{"formula": "Cu2VTe2S2", "sg": "Cmm2", "xc": "r2SCAN meta-GGA", "remark": "doubtful: it includes the strain energy of another functional's geometry", "energy of mixing from Cu2VS4 and Cu2VTe4 in the P-42m structure [meV/atom]": -22.78}